Computed values

| Formula | Symmetry | Case | Functional | Remark | Result |
|---|---|---|---|---|---|
| MgSc3Co2 | P4/mmm | - | HISS | - | electronic DOS in a window of about ±0.4 eV centered on the Fermi energy 0.338 states/eV per atom; spin polarisation of the electronic states near the Fermi level 57.08 %; max. atomic spin moment ms 1.652 μB |
| Ni4Cr | I4/m | - | LDA | - | electronic DOS in a window of about ±0.4 eV centered on the Fermi energy 1.362 states/eV per atom |
| Ta2FeZn3 | R-3m | on the lattice of Zr2FeZn3 | PBEsol | - | electronic DOS in a window of about ±0.4 eV centered on the Fermi energy 0.937 states/eV per atom; highest phonon frequency at q = 0 for the cell used in the calculation 317.1 cm⁻¹; max. atomic spin moment ms 2.091 μB |
| Ir9Fe2Cr | P-3m1 | - | HSE06 | - | electronic DOS in a window of about ±0.4 eV centered on the Fermi energy 0.549 states/eV per atom; spin polarisation of the electronic states near the Fermi level 28.15 %; max. atomic spin moment ms 3.688 μB |
| Pd4VHf5 | Cmmm | - | BLYP | - | electronic DOS in a window of about ±0.4 eV centered on the Fermi energy 0.876 states/eV per atom; spin polarisation of the electronic states near the Fermi level -5.63 %; max. atomic spin moment ms 1.624 μB |
| Ru2YGeSi | Fmm2 | - | PBEsol | - | electronic DOS in a window of about ±0.4 eV centered on the Fermi energy 0.521 states/eV per atom |
| NbAl | Pnma | - | HSE12s | - | electronic DOS in a window of about ±0.4 eV centered on the Fermi energy 0.421 states/eV per atom; highest phonon frequency at q = 0 for the cell used in the calculation 358.8 cm⁻¹ |
| Pd5Al7 | I4mm | - | HSE03 | - | electronic DOS in a window of about ±0.4 eV centered on the Fermi energy 0.286 states/eV per atom |
| phi-AgIn2 | I4/mcm | - | r2SCAN-L | - | electronic DOS in a window of about ±0.4 eV centered on the Fermi energy 0.412 states/eV per atom |
| FeCoSi4 | I422 | - | r2SCAN | - | electronic DOS in a window of about ±0.4 eV centered on the Fermi energy 0.524 states/eV per atom; highest phonon frequency at q = 0 for the cell used in the calculation 444.9 cm⁻¹ |
| Fe2YGe2 | I4/mmm | - | LDA | - | electronic DOS in a window of about ±0.4 eV centered on the Fermi energy 1.004 states/eV per atom; max. atomic spin moment ms 0.005 μB |
| CuSn4 | Ccce | - | optB88-vdW | - | electronic DOS in a window of about ±0.4 eV centered on the Fermi energy 0.447 states/eV per atom |
| Mg4Mn4Si3Ge | I4mm | +1.5% uniaxial strain along [110], other dimensions held | HISS | not the ground state | electronic DOS in a window of about ±0.4 eV centered on the Fermi energy 0.235 states/eV per atom; spin polarisation of the electronic states near the Fermi level -16.16 %; max. atomic spin moment ms 4.363 μB |
| ordered CoGa0.25Al0.75 | Pmmm | - | PBEsol | - | electronic DOS in a window of about ±0.4 eV centered on the Fermi energy 0.533 states/eV per atom; G_Hill 113.7 GPa; Hill-averaged Young's modulus 286.0 GPa; VRH Poisson's ratio 0.257; longitudinal acoustic velocity (polycrystalline average) 7.000 km s⁻¹; transverse wave speed cT in a polycrystalline solid 4.001 km s⁻¹ |
| SnGaAg2Sr | C2 | - | PBEsol | doubtful: it relaxed to a cell whose proportions differ from the given one's by over 8% | electronic DOS in a window of about ±0.4 eV centered on the Fermi energy 0.427 states/eV per atom |
| In5AgLa | P4/mmm | - | HSE06 | - | electronic DOS in a window of about ±0.4 eV centered on the Fermi energy 0.353 states/eV per atom; G_Hill 22.45 GPa; Hill-averaged Young's modulus 59.06 GPa; c11 92.94 GPa; c12 22.66 GPa; c13 40.05 GPa |
| ReNb2ZrS8 | P3m1 | - | optPBE-vdW | - | electronic DOS in a window of about ±0.4 eV centered on the Fermi energy 0.610 states/eV per atom; max. atomic spin moment ms 0.065 μB |
| SrInO3 | Pm-3m | - | HSE06 | - | electronic DOS in a window of about ±0.4 eV centered on the Fermi energy 0.426 states/eV per atom; highest phonon frequency at q = 0 for the cell used in the calculation 697.6 cm⁻¹ |
| Ta4RhAu3 | I4/mmm | - | rev-vdW-DF2 | - | electronic DOS in a window of about ±0.4 eV centered on the Fermi energy 0.664 states/eV per atom |
| ordered PbGe3.5Si1.5 | P3m1 | - | r2SCAN | - | electronic DOS in a window of about ±0.4 eV centered on the Fermi energy 0.142 states/eV per atom |
| SrIrZn2 | Cm | - | BEEF-vdW | - | electronic DOS in a window of about ±0.4 eV centered on the Fermi energy 0.487 states/eV per atom |
| InZnZr | P6_3/mmc | - | PBEsol | - | electronic DOS in a window of about ±0.4 eV centered on the Fermi energy 0.384 states/eV per atom; highest phonon frequency at q = 0 for the cell used in the calculation 228.5 cm⁻¹ |
| AlB2-type MnB2 | P6/mmm | +2.25% shear strain between [0001] and [11-20] | HSE06 | - | electronic DOS in a window of about ±0.4 eV centered on the Fermi energy 0.086 states/eV per atom; highest phonon frequency at q = 0 for the cell used in the calculation 925.9 cm⁻¹; elastic strain energy 1.477 meV per atom; shear component of the stress tensor 2.562 GPa |
| Y6Co4NiPd | I4/mmm | +2.4% uniaxial strain along [100], other dimensions held | r2SCAN+rVV10 | - | electronic DOS in a window of about ±0.4 eV centered on the Fermi energy 0.480 states/eV per atom; spin polarisation of the electronic states near the Fermi level 17.96 %; max. atomic spin moment ms 1.395 μB |
| Sn4EuCa | P2/m | - | LDA (VWN) | - | electronic DOS in a window of about ±0.4 eV centered on the Fermi energy 0.879 states/eV per atom; spin polarisation of the electronic states near the Fermi level 81.51 %; max. atomic spin moment ms 6.810 μB |
| Pb3SnMo2 | Fmm2 | - | r2SCAN+SOC | - | electronic DOS in a window of about ±0.4 eV centered on the Fermi energy 0.526 states/eV per atom; mixing energy relative to MoSn2 and MoPb2 in the I4/mcm structure 11.11 meV per atom |
| HgSn5Se6 | C2/m | - | SCAN+rVV10 | - | electronic DOS in a window of about ±0.4 eV centered on the Fermi energy 0.277 states/eV per atom |
| HfCrAs2 | P-3m1 | -1% biaxial strain parallel to (0001) | HSEsol | - | electronic DOS in a window of about ±0.4 eV centered on the Fermi energy 0.311 states/eV per atom; max. atomic spin moment ms 3.275 μB; elastic strain energy 2.120 meV per atom; ⟨σ∥⟩ (tension positive) -1.967 GPa |
| Pd6VTiSc4 | C2/m | - | r2SCAN | doubtful | electronic DOS in a window of about ±0.4 eV centered on the Fermi energy 0.729 states/eV per atom; spin polarisation of the electronic states near the Fermi level 4.54 %; max. atomic spin moment ms 2.688 μB |
| AgAuCaGe2 | F222 | - | r2SCAN+D3(BJ) | - | electronic DOS in a window of about ±0.4 eV centered on the Fermi energy 0.287 states/eV per atom |
| Ta2WVS8 | Pmm2 | - | rVV10 | - | electronic DOS in a window of about ±0.4 eV centered on the Fermi energy 0.432 states/eV per atom; spin polarisation of the electronic states near the Fermi level -12.36 %; G_Hill 28.86 GPa; Hill-averaged Young's modulus 73.42 GPa; max. atomic spin moment ms 1.087 μB; VRH Poisson's ratio 0.272 |
| Al2Pt2Ir | C2/m | - | PBEsol | - | electronic DOS in a window of about ±0.4 eV centered on the Fermi energy 0.240 states/eV per atom; highest phonon frequency at q = 0 for the cell used in the calculation 411.4 cm⁻¹ |